First-principles data

r2SCAN meta-GGA predicts that Sr2CaAl2P4 [C2/m] has a mean Bader charge on strontium atoms of 1.46 e, a mean Bader charge on calcium atoms of 1.42 e, a mean Bader charge on aluminum atoms of 2.12 e and a mean Bader charge on phosphorus atoms of -2.14 e. r2SCAN meta-GGA gives InPt2Tb [P63/mmc] a mean Bader charge on terbium atoms of 1.71 e, a mean Bader charge on platinum atoms of -1.17 e and a mean Bader charge on indium atoms of 0.64 e. r2SCAN meta-GGA gives Sn(PO4)(OH) [P-1] a mean Bader charge on tin atoms of 2.73 e, a mean Bader charge on hydrogen atoms of 0.64 e, a mean Bader charge on phosphorus atoms of 3.90 e and a mean Bader charge on oxygen atoms of -1.46 e. r²SCAN+U predicts that ZnV3O8 [P21/m] has a mean Bader charge on zinc atoms of 1.48 e, a mean Bader charge on vanadium atoms of 2.27 e and a mean Bader charge on oxygen atoms of -1.04 e. r2SCAN meta-GGA predicts that NiPtSb4 [P2/m] has a mean Bader charge on nickel atoms of -0.27 e, a mean Bader charge on platinum atoms of -0.91 e and a mean Bader charge on antimony atoms of 0.30 e. r²SCAN+rVV10 predicts that C4H6N2O6 [P-1] has a mean Bader charge on carbon atoms of 1.58 e, a mean Bader charge on hydrogen atoms of 0.60 e, a mean Bader charge on oxygen atoms of -1.21 e and a mean Bader charge on nitrogen atoms of -1.34 e. r²SCAN+rVV10 predicts that Sr4YSe5 [I4/m] has a mean Bader charge on strontium atoms of 1.45 e, a mean Bader charge on yttrium atoms of 1.86 e and a mean Bader charge on selenium atoms of -1.53 e. r2SCAN meta-GGA predicts that BiPbPd2 [Cm] has a mean Bader charge on palladium atoms of -0.42 e, a mean Bader charge on lead atoms of 0.45 e and a mean Bader charge on bismuth atoms of 0.39 e. r²SCAN+rVV10 predicts that Bi5SbSr8 [I-4] has a mean Bader charge on strontium atoms of 1.36 e, a mean Bader charge on bismuth atoms of -1.79 e and a mean Bader charge on antimony atoms of -1.91 e. r2SCAN meta-GGA gives Al3Zn4 [P-1] a mean Bader charge on zinc atoms of -0.37 e and a mean Bader charge on aluminum atoms of 0.49 e. r²SCAN+U predicts that FeMgO7P2 [P-1] has a mean Bader charge on magnesium atoms of 1.79 e, a mean Bader charge on iron atoms of 1.54 e, a mean Bader charge on phosphorus atoms of 3.90 e and a mean Bader charge on oxygen atoms of -1.59 e. r2SCAN meta-GGA predicts that simple hexagonal Sn has a mean Bader charge on tin atoms of 0.00 e. r²SCAN+U predicts that As3Co2NaO10 [P-1] has a mean Bader charge on sodium atoms of 0.91 e, a mean Bader charge on cobalt atoms of 1.48 e, a mean Bader charge on arsenic atoms of 2.83 e and a mean Bader charge on oxygen atoms of -1.23 e. r2SCAN meta-GGA predicts that Zr4SiTe2 [I4/mcm] has a mean Bader charge on zirconium atoms of 1.04 e, a mean Bader charge on silicon atoms of -1.67 e and a mean Bader charge on tellurium atoms of -1.26 e. r2SCAN meta-GGA gives As4BeGe2Zn [I-42m] a mean Bader charge on beryllium atoms of 1.57 e, a mean Bader charge on zinc atoms of 0.55 e, a mean Bader charge on germanium atoms of 0.52 e and a mean Bader charge on arsenic atoms of -0.79 e. r²SCAN+rVV10 predicts that Ag2AsS4Te [P1] has a mean Bader charge on silver atoms of 0.45 e, a mean Bader charge on arsenic atoms of 0.83 e, a mean Bader charge on tellurium atoms of 0.77 e and a mean Bader charge on sulfur atoms of -0.63 e. r2SCAN meta-GGA gives B2MgO6Pb2 [C2/m] a mean Bader charge on lead atoms of 1.44 e, a mean Bader charge on magnesium atoms of 1.78 e, a mean Bader charge on boron atoms of 2.40 e and a mean Bader charge on oxygen atoms of -1.58 e. r2SCAN meta-GGA predicts that Ba2MgSi2O7 [C2/c] has a mean Bader charge on barium atoms of 1.65 e, a mean Bader charge on magnesium atoms of 1.75 e, a mean Bader charge on silicon atoms of 3.30 e and a mean Bader charge on oxygen atoms of -1.66 e. r2SCAN meta-GGA gives Ga4MgSn3Sr2 [P-4m2] a mean Bader charge on strontium atoms of 1.41 e, a mean Bader charge on magnesium atoms of 1.36 e, a mean Bader charge on gallium atoms of -0.67 e and a mean Bader charge on tin atoms of -0.50 e. r2SCAN meta-GGA predicts that CaInSc [Pnma] has a mean Bader charge on calcium atoms of 1.32 e, a mean Bader charge on scandium atoms of 1.29 e and a mean Bader charge on indium atoms of -2.61 e. r2SCAN meta-GGA predicts that Cu8In3Sc [R3m] has a mean Bader charge on scandium atoms of 1.58 e, a mean Bader charge on copper atoms of -0.29 e and a mean Bader charge on indium atoms of 0.25 e. r²SCAN+U gives Ce2PaO4Se [P4/mmm] a mean Bader charge on cerium atoms of 1.99 e, a mean Bader charge on protactinium atoms of 2.72 e, a mean Bader charge on oxygen atoms of -1.33 e and a mean Bader charge on selenium atoms of -1.37 e. r2SCAN meta-GGA predicts that MnRhRuZn [F-43m] has a mean Bader charge on manganese atoms of 0.79 e, a mean Bader charge on ruthenium atoms of -0.46 e, a mean Bader charge on rhodium atoms of -0.66 e and a mean Bader charge on zinc atoms of 0.33 e. r²SCAN+rVV10 gives Br6Fr2KSc [Fm-3m] a mean Bader charge on francium atoms of 0.88 e, a mean Bader charge on potassium atoms of 0.82 e, a mean Bader charge on scandium atoms of 1.94 e and a mean Bader charge on bromine atoms of -0.75 e. r²SCAN+rVV10 predicts that C12H16N2O4 [P-1] has a mean Bader charge on carbon atoms of 0.27 e, a mean Bader charge on hydrogen atoms of 0.07 e, a mean Bader charge on oxygen atoms of -0.86 e and a mean Bader charge on nitrogen atoms of -0.50 e. r2SCAN meta-GGA gives Si2Y3 [P4/mbm] a mean Bader charge on yttrium atoms of 1.27 e and a mean Bader charge on silicon atoms of -1.91 e. r²SCAN+rVV10 predicts that C15H12Br2N2O3 [Cc] has a mean Bader charge on carbon atoms of 0.24 e, a mean Bader charge on hydrogen atoms of 0.16 e, a mean Bader charge on oxygen atoms of -1.21 e, a mean Bader charge on nitrogen atoms of -0.84 e and a mean Bader charge on bromine atoms of -0.08 e. r²SCAN+U predicts that NiO6PaSr2 [C2/m] has a mean Bader charge on strontium atoms of 1.62 e, a mean Bader charge on nickel atoms of 1.48 e, a mean Bader charge on protactinium atoms of 2.83 e and a mean Bader charge on oxygen atoms of -1.26 e. r²SCAN+rVV10 gives AlNb4Te4Se4 [F-43m] a mean Bader charge on aluminum atoms of 2.01 e, a mean Bader charge on niobium atoms of 1.32 e, a mean Bader charge on tellurium atoms of -0.99 e and a mean Bader charge on selenium atoms of -0.83 e. r²SCAN+rVV10 gives PPbS4Tl [P21/m] a mean Bader charge on thallium atoms of 0.68 e, a mean Bader charge on lead atoms of 1.15 e, a mean Bader charge on phosphorus atoms of 1.57 e and a mean Bader charge on sulfur atoms of -0.85 e. r2SCAN meta-GGA gives Fe3GaLa3 [Cmcm] a mean Bader charge on lanthanum atoms of 1.06 e, a mean Bader charge on iron atoms of -0.75 e and a mean Bader charge on gallium atoms of -0.94 e. r2SCAN meta-GGA gives LaZn3 [Cmcm] a mean Bader charge on lanthanum atoms of 1.34 e and a mean Bader charge on zinc atoms of -0.45 e.